{"formula": "Rb2TiSb2S6", "sg": "P-3", "xc": "r2SCAN+rVV10", "density [g/cm3]": 3.66, "energy above the convex hull of competing phases [meV atom⁻¹]": 20, "cohesive energy [eV atom⁻¹]": 3.81}